Simulation summary

Q: What does PBE+D3(BJ) give for the point defect Bi_Te⁰ (next to 1 Bi and 2 Sb) in Bi₃Sb₃Se₄Te₅ (P1, #1) (30 atoms per supercell, pure elements as reference)?
A: The E_form is 0.51 eV.

Q: What does r²SCAN+D4 give for the point defect V_S⁰ in Li₃PS₄ (I4̄2m, #121) (32 atoms per supercell, pure elements as reference) (remark: doubtful: it includes the strain energy of another functional's geometry)?
A: The E_form is 2.04 eV.

Q: What does SevenNet-0 (machine-learned potential) give for the point defect S_Se⁰ in ordered ZnS₀.₅Se₀.₅ (P4̄m2, #115) (32 atoms per supercell, pure elements as reference)?
A: The E_form is -0.19 eV.

Q: What does r2SCAN give for the point defect Oᵢ⁰ in Ga₃PO₇ (R3m, #160) (33 atoms per supercell, pure elements as reference)?
A: The E_form is 2.32 eV.